DFT results

* AlN(0001), with NH2 on three in four of the top Al atoms and NH3 on the rest, carrying the product of N-H* + Mo(NtBu)2(NMe2)2 → N-Mo(NtBu)2(NMe2)* + HNMe2, reaction Mo(NtBu)2(NMe2)* + H2 → MoH(NtBu)(NHtBu)(NMe2)*, lateral cell area: 1.00 nm²: r²SCAN+rVV10 (remark: the polar slab has an unscreened field; the precursor's own reaction is doubtful) partial charge of the reacting Mo atom at the transition state from Bader analysis 2.28 e, partial charge of the reacting N atom at the transition state from Bader analysis -1.22 e
* β-Si3N4(0001) with 6.0 OH and 6.0 NH per nm², carrying the product of O-H* + MoO2Br2 → O-MoO2Br* + HBr, reaction MoO2Br* + H2 → MoHO2* + HBr, lateral cell area: 1.50 nm²: r²SCAN+rVV10 (remark: the reference surface relaxed to a lower form; the slab has a lower form) partial charge of the reacting Mo atom at the transition state from Bader analysis 2.53 e, partial charge of the reacting Br atom at the transition state from Bader analysis -0.34 e
* bare W(110) surface, reaction Mo(NtBu)2(NMe2)2 → Mo(NtBu)(NMe2)2* + NtBu* (Mo(NtBu)2(NMe2)2 = bis(tert-butylimido)bis(dimethylamido)molybdenum), lateral cell area: 1.48 nm²: r²SCAN+rVV10 (remark: other bonds change too; the saddle covers only part of the step) partial charge of the reacting Mo atom at the transition state from Bader analysis 1.20 e, partial charge of the reacting N atom at the transition state from Bader analysis -1.21 e
* bare Cu(111) surface, reaction MoOCl4 → MoOCl3* + Cl*, lateral cell area: 0.88 nm²: r²SCAN+rVV10 partial charge of the reacting Mo atom at the transition state from Bader analysis 1.86 e, partial charge of the reacting Cl atom at the transition state from Bader analysis -0.56 e
* non-crystalline Al2O3 with 7.2 OH groups per square nanometre and Mo(=NtBu)2(NMe2) grafted onto O by dimethylamine elimination between Mo(=NtBu)2(NMe2)2 and a surface O-H group, reaction Mo(NtBu)2(NMe2)* + H2 → MoH(NtBu)(NHtBu)(NMe2)*, lateral cell area: 2.22 nm²: r²SCAN+rVV10 (remark: one patch of a glass that a learned potential made; the precursor's own reaction is doubtful; the slab has a lower form) partial charge of the reacting Mo atom at the transition state from Bader analysis 2.35 e, partial charge of the reacting N atom at the transition state from Bader analysis -1.08 e
* bare Mo(110) surface, reaction aniline → NHPh* + H* (by N-H scission), lateral cell area: 1.12 nm²: r²SCAN+rVV10 partial charge of the reacting Mo atom at the transition state from Bader analysis 0.26 e, partial charge of the reacting N atom at the transition state from Bader analysis -1.17 e, partial charge of the reacting H atom at the transition state from Bader analysis -0.01 e
* amorphous SiO2 with 4.1 OH per 100 Å² of surface, reaction O-H* + MoCl5 → O-MoCl4* + HCl at a full inhibitor layer of trimethoxy(phenyl)silane (bound by SiPh(OMe)3 + H* → SiC8H11O2* + CH4O; 2.1 per nm²), lateral cell area: 1.45 nm²: r²SCAN+rVV10 (remark: an unconfirmed saddle; one patch of a glass that a learned potential made; the slab has a lower form) partial charge of the reacting Mo atom at the transition state from Bader analysis 2.22 e, partial charge of the reacting Cl atom at the transition state from Bader analysis -0.37 e
* bare Pt(111) surface, reaction MoCl5 → MoCl4* + Cl* at a full inhibitor layer of acetic acid (bound by AcOH → C2H3O2* + ½ H2; 7.2 per nm²), lateral cell area: 1.67 nm²: r²SCAN+rVV10 (remark: a surface atom is drawn up, over an unknown barrier; an inhibitor lifts off the surface, over an unknown barrier; an unconfirmed saddle; includes a rearrangement of the surface; the inhibitors move aside, over an unknown barrier) partial charge of the reacting Mo atom at the transition state from Bader analysis 1.98 e, partial charge of the reacting Cl atom at the transition state from Bader analysis -0.41 e
* bare Co(0001) surface, reaction MoO2Cl2 → MoOCl2* + O* at a full inhibitor layer of acetylacetone (enol) (bound by Hacac → C5H7O2* + ½ H2; 2.7 per nm²), lateral cell area: 1.47 nm²: r²SCAN+rVV10 (remark: the inhibitors move aside, over an unknown barrier) partial charge of the reacting Mo atom at the transition state from Bader analysis 1.92 e, partial charge of the reacting O atom at the transition state from Bader analysis -1.06 e
* a-HfO2 (6.7 OH/nm²) after dissociative adsorption of MoOCl4 into MoOCl3* and Cl*, reaction MoOCl3* + H2 → MoHOCl2* + HCl, lateral cell area: 1.19 nm²: r²SCAN+rVV10 (remark: one patch of a glass that a learned potential made; the precursor's own reaction is doubtful; the reference surface relaxed to a lower form) partial charge of the reacting Mo atom at the transition state from Bader analysis 2.47 e, partial charge of the reacting Cl atom at the transition state from Bader analysis -0.58 e
* bare α-MoO3(010), ligand transfer O* + TiF4 → O-TiF3* + F*, which hands F to a top Mo atom (originally bonded to 6 O), 1.29 nm² cell: r²SCAN+rVV10 (remark: the slab may be too thin) TS Bader partial charge on the reacting Mo atom 2.90 e, TS Bader partial charge on the reacting O atom -1.01 e, TS Bader partial charge on the reacting Ti atom 2.40 e, TS Bader partial charge on the reacting F atom -0.64 e
* bare Ru(0001) surface, reaction Mo(NtBu)2(NMe2)2 → Mo(NtBu)2(NMe2)* + NMe2* (Mo(NtBu)2(NMe2)2 = bis(tert-butylimido)bis(dimethylamido)molybdenum), lateral cell area: 1.57 nm²: r²SCAN+rVV10 (remark: the saddle covers only part of the step; the saddle may be that of another motion) partial charge of the reacting Mo atom at the transition state from Bader analysis 1.71 e, partial charge of the reacting N atom at the transition state from Bader analysis -1.06 e